Calculated properties

## 1T-PtS2, Ga_Pt, 1 in 9
r2SCAN+rVV10 results
substitutional energy: -0.07 eV

## In2 S1 Te1 (Pmn21)
PET-MAD-S 1.6 (machine-learned potential) results
remark: doubtful: it relaxed to a cell whose proportions differ from the given one's by over 8%
volume per atom: 29.4 Å3/atom

## Al2 Sc1 Y1 (P4/mmm)
WC results
DOS near EF (about ±0.4 eV): 0.514 states/eV per atom

## Ni2 Rh1 Sc4 (R-3m), neutral Ni_i, 28-atom cell
WC results
DOS near EF (about ±0.4 eV): 0.669 states/eV per atom

## In2 Mg1 Sn2 Zn1 (Ibam)
DFT (PBEsol) results
formation energy from the elements: -0.01 eV per atom

## Al2 Fe1 Pd1 (P4/mmm), (110)-oriented surface, 8.3 Å film
AM05 results
calculated bandgap: 0.00 eV

## Cu4Sn (P4/nbm)
LDA (VWN) results
DOS near EF (about ±0.4 eV): 0.312 states/eV per atom

## WPt12 (Im-3)
r2SCAN+D3(BJ) results
DOS near EF (about ±0.4 eV): 1.024 states/eV per atom

## Al1 Ga4 Ni5 (P4/mmm)
HSE12s results
calculated bandgap: 0.00 eV

## H8 Np1 Y3 (Pm-3m)
DFT (r2SCAN) results
remark: not the ground state; doubtful: the cells may be in different spin or electronic states, so their differences needn't come from the stated change
DOS near EF (about ±0.4 eV): 0.362 states/eV per atom
near-EF spin polarization: 36.22 %
largest atomic spin magnetic moment: 3.028 Bohr magnetons
energy of mixing ΔE_mix (reference states: NpH2 and YH2, both in space group Fm-3m): -4.046 meV per atom

## C15 NbCr2, Pt_Nb, 1 in 8
DFT (PBEsol) results
substitutional energy: -0.37 eV

## Ag1 As2 Sc1, (101) thin film, about 11 Å thick (on the ordered crystal's own axes), with Cd for the outermost Ag
DFT (r2SCAN) results
remark: doubtful
DOS near EF (about ±0.2 eV): 0.257 states/eV per atom